Crystal & Symmetry & Functional & Softest optical mode frequency at q = 0 (negative if unstable) [cm-1] \\
\hline
MnCuCoNi5 & Pmmm & SevenNet-0 (machine-learned potential) & 94.78 \\